vacant O site near the boundary between Al2SiO5 and GaN(0001), 4.0 Å into the amorphous Al2SiO5 from interface 1, the Ga face, (0001), of GaN against Al2SiO5, at a site bonded to 2 Al + 1 Si, Fermi level at the VBM of GaN, against O2 molecules
functional: r²SCAN
remark: one site in one model; a nearby site is lower; a lower state of another sort isn't counted; includes a wider rearrangement of the stack; not checked against measurements
E^f (q = +1): 4.59 eV

N-for-O substitution near the SiO2/Si3N4 interface, 5.2 Å into the amorphous SiO2 from interface 2, at a site bonded to 2 Si, Fermi level at the VBM of amorphous Si3N4, against N2 molecules and O2 molecules
functional: HSE
remark: one site in one model; not checked against measurements
E^f (q = +1): 6.41 eV
E^f (q = 0): 5.31 eV

CH3CH2CHC adspecies on the Al termination of Ni2Al3(10-11)
functional: RPBE//rev-vdW-DF2
remark: the same calculation in rev-vdW-DF2 missed its lab check
formation energy ΔE_f with respect to gaseous CH4 and H2: 3.81 eV

N_O point defect close to the interface of amorphous Al2O3 on amorphous In3GaZn2O8, 5.3 Å into the amorphous Al2O3 from interface 1, at a site bonded to 4 Al, Fermi level at the VBM of amorphous In3GaZn2O8, against N2 molecules and O2 molecules
functional: r²SCAN
remark: one site in one model; not checked against measurements
E^f (q = +1): 4.68 eV
E^f (q = 0): 5.11 eV
E^f (q = -1): 6.31 eV

CCCC(CF)O adsorbed on η2-CuAl(001) terminated by Al and Cu (axes b < c < a)
functional: rev-vdW-DF2
remark: this method missed its lab check; the surface itself rearranges
reaction energy of formation from gaseous CH4, H2O, HF and H2: 9.03 eV

Rh(cod)Cp adsorbed on Rh(111) precovered with 7.6 CO per nm², 1.57 nm² cell, cod: 1,5-cyclooctadiene
functional: r²SCAN+rVV10//rev-vdW-DF2
remark: the same calculation in rev-vdW-DF2 missed its lab check on clean surfaces; the slab's lower magnetic state isn't used
formation energy (against Rh(cod)Cp(g)): -2.95 eV
ΔΔE_ads vs. clean surface (positive = weaker binding): -1.02 eV

C vacancy near the SiO2/4H-SiC(11-20) interface, 2.3 Å into the 4H-SiC from interface 1, at a site bonded to 4 Si, Fermi level at the VBM of 4H-SiC, against graphite
functional: HSE
remark: one site in one model; not checked against measurements
E^f (q = +2): 1.53 eV

self-trapped holes (a peroxide at charge +2) in amorphous InGaZnO4 (cooled at 3 K/ps), on atoms within a few Å of an O site at the top of the valence band, originally bonded to Ga at 1.86 Å, Zn at 2.01 Å, Ga at 2.08 Å, Zn at 2.16 Å, Fermi level at the conduction band minimum, against the perfect film
functional: HISS
remark: a learned potential made the glass; not checked against measurements, and a related check on crystals missed; one site in one model
defect formation energy E^f[X^q] for q = +2: 3.96 eV

interstitial H atom in the vicinity of the a-ZrO2/a-Al2O3 interface, 4.2 Å from interface 2 in a-ZrO2, bonded to 1 O for q = +1 and to 2 Zr for q = -2, E_F at the VBM of a-ZrO2, relative to H2 molecules
functional: r²SCAN
remark: one site in one model; not checked against measurements
E^f (q = +1): -2.28 eV
E^f (q = -1): 3.36 eV
E^f (q = -2): 7.37 eV

CH2CC on Co/Si-terminated CoSi2(110)
functional: rev-vdW-DF2
remark: this method missed its lab check
formation energy ΔE_f with respect to gaseous CH4 and H2: 4.10 eV

Y_Al point defect close to the interface of amorphous Al2O3 on amorphous InGa3Zn2O8, 0.2 Å into the amorphous InGa3Zn2O8 from interface 1, at a site bonded to 5 O, Fermi level at the VBM of amorphous InGa3Zn2O8, against hcp Y and fcc Al
functional: r²SCAN
remark: one site in one model; not checked against measurements
E^f (q = 0): 0.17 eV

Sc(cyclo[C(CH2)CHCHCHCH])(MeCp)2 adsorbed on Sc/Si-terminated ScSi(010) (axes c < a < b)
functional: optB88-vdW//rev-vdW-DF2
remark: the same calculation in rev-vdW-DF2 missed its lab check; an adsorbate's ring lies on the surface, and has nearly left its metal
energy of formation from Sc(s), CH4(g) and H2(g): 13.17 eV

V_Ga near the interface of SiO2 with the (1-100) face of GaN, 0.6 Å into the GaN from interface 2, at a site bonded to 3 N + 1 O, Fermi level at the VBM of GaN, against α-Ga
functional: HISS
remark: one site in one model; includes a wider rearrangement of the stack; not converged with the cell's size; a hybrid's energy for a metal is a doubtful reference; not checked against measurements
E^f (q = +3): 0.63 eV
E^f (q = 0): 5.60 eV
E^f (q = -1): 9.48 eV

NH2 on CH2CHCH2-precovered Ir(111) (1.9 CH2CHCH2/nm²), simulation cell of 1.03 nm² in the surface plane
functional: RPBE//rev-vdW-DF2
remark: the same calculation in rev-vdW-DF2 missed its lab check on clean surfaces
formation energy ΔE_f with respect to gaseous NH3 and H2: 0.28 eV
ΔΔE_ads vs. clean surface (positive = weaker binding): 0.20 eV

interstitial Cu atom in the vicinity of the a-HfO2/a-InGaZn4O7 interface, 1.7 Å into the amorphous InGaZn4O7 from interface 2, bonded to 4 O at charge +3, bonded to 3 O + 2 Zn at charge +1, Fermi level at the VBM of amorphous InGaZn4O7, against fcc Cu
functional: HSE
remark: one site in one model; includes a wider rearrangement of the stack; the defect moves or rebonds away from this site; its depth differs with its charge; a hybrid's energy for a metal is a doubtful reference; not checked against measurements
E^f (q = +2): -3.54 eV

a Si vacancy near the interface of Al2O3 on 4H-SiC(0001), 5.9 Å into the 4H-SiC from interface 1, the Si face, (0001), of 4H-SiC against Al2O3, at a site bonded to 4 C, Fermi level at the VBM of 4H-SiC, against Si
functional: r²SCAN
remark: one site in one model; not checked against measurements
E^f (q = -1): 8.59 eV
E^f (q = -2): 10.62 eV
E^f (q = -3): 12.96 eV
E^f (q = -4): 15.79 eV

a Si vacancy near the interface of HfO2 on Si(001), 0.3 Å into the Si from interface 2, the lower (001) face of Si against HfO2, at a site bonded to 2 O + 2 Si, Fermi level at the VBM of Si, against Si
functional: HISS
remark: one site in one model; includes a wider rearrangement of the stack; not checked against measurements
E^f (q = +2): 0.77 eV
E^f (q = 0): 1.37 eV
E^f (q = -1): 2.96 eV

Zr(CH3O) on Al-terminated D0₂₃-ZrAl3(110)
functional: optB88-vdW//rev-vdW-DF2
remark: the same calculation in rev-vdW-DF2 missed its lab check
E_form using solid Zr and CH4, H2O and H2 gases as references: -0.67 eV

adsorbed CH2OH on Mo(321) with preadsorbed Cl at 7.2 atoms/nm², simulation cell of 1.11 nm² in the surface plane
functional: rev-vdW-DF2
remark: this method missed its lab check on clean surfaces
energy of formation from CH4(g), H2O(g) and H2(g): 0.87 eV
ΔΔE_ads vs. clean surface (positive = weaker binding): 0.57 eV

arsenic on the gallium site near the HfO2/GaAs(110) interface, 4.9 Å into the GaAs from interface 2, the lower (110) face of GaAs against HfO2, at a site bonded to 4 As, Fermi level at the VBM of GaAs, against grey As and α-Ga
functional: HSE
remark: one site in one model; a hybrid's energy for a metal is a doubtful reference; not checked against measurements
E^f (q = +2): 1.56 eV
E^f (q = +1): 1.83 eV
E^f (q = 0): 2.46 eV
E^f (q = -1): 4.03 eV
E^f (q = -2): 4.95 eV

ScAl (space group Pm-3m), neutral missing aluminum atom (v_Al), rich limits from the elemental reference phases or the onset of spontaneous vacancy formation, neglecting secondary compound phases
functional: RPBE on r²SCAN geometries
remark: not checked against measurements
formation energy under Sc-rich conditions: 0.38 eV
formation energy under Al-rich conditions: 1.24 eV

Ti(CH2)Cl3 on Si/Ti-terminated Ti5Si3(0001)
functional: RPBE//rev-vdW-DF2
remark: the same calculation in rev-vdW-DF2 missed its lab check; the program warned about an electronic state
E_form using solid Ti and CH4, HCl and H2 gases as references: -3.80 eV

CN on Si-precovered (17.7 nm⁻²), Si-terminated Mo3Si(110), simulation cell of 1.35 nm² in the surface plane
functional: optB88-vdW//rev-vdW-DF2
remark: the same calculation in rev-vdW-DF2 missed its lab check on clean surfaces; the surface itself rearranges; the search may have missed a lower arrangement of the layer
energy of formation from CH4(g), NH3(g) and H2(g): 2.40 eV
ΔΔE_ads vs. clean surface (positive = weaker binding): -0.07 eV

H interstitial in the interfacial region of amorphous SiO2 on the (010) surface of β-Ga2O3, 1.6 Å into the amorphous SiO2 from interface 2, bonded to 1 O at charge +1, bonded to 1 Ga at charge -1, Fermi level at the VBM of β-Ga2O3, against H2 molecules
functional: HSE
remark: one site in one model; the H stays a proton, with its electrons on the stack's own atoms; not checked against measurements
E^f (q = 0): 0.54 eV